single gas-phase pair of neutral Br and Ba atoms, lowest-energy state found, classical scattering from the repulsive branch, Br incident on Ba at rest, as a function of laboratory energy by scalar-relativistic r²SCAN (remark: not checked against measurements) -> nuclear stopping cross section at 158 eV 419 eV Å², nuclear stopping cross section at 475 eV 759 eV Å², nuclear stopping cross section at 1582 eV 1350 eV Å², nuclear stopping cross section at 4746 eV 2120 eV Å²
the gas-phase dissociation ZrCl3Br → ZrCl2Br + Cl by B2GP-PLYP-D3(BJ)//ωB97X-D3(BJ) (remark: not checked against measurements) -> bond dissociation energy at 0 K 4.94 eV
amorphous phase of In-Ga-Zn-O with 10:1:1 cation stoichiometry, O atom (bonded to 3 In; 3.32 Å from the defect) at an O vacancy holding one H (charge -1; as H on metal; the missing O was bonded to 4 In; nearest metals In at 1.7 Å, In at 1.9 Å, In at 2.2 Å, In at 3.1 Å and In at 3.7 Å) by HSE06 on r²SCAN geometries (remark: such values missed their lab check; a learned potential made the glass; it may ionize in a larger cell; metals trap two of the electrons, and in HSE06 such forms are almost never as stable as charge +1) -> oxygen-17 quadrupolar coupling C_Q 5.32 MHz
amorphous SiO2 on amorphous InGaZnO4 (model 2), Zn atom (bonded to 3 O at 1.94 to 2.08 Å and 1 N at 2.07 Å; bonded to the added N; 1.4 Å into the amorphous InGaZnO4 from the interface) at N on O's site with added H (charge +4; spin moment 2 μB; 2.6 Å into the amorphous InGaZnO4 from the interface) in a stack by HSE06 (remark: one small model of the interface; includes a wider rearrangement of the stack) -> IAO partial charge on Zn in the ground state 1.52 e